formula, space group, theory, electronic density of states near the Fermi level (within about 0.2 eV) [states/eV per atom]
orthorhombic Se5Ta2, No. 65, optB86b-vdW, 0.598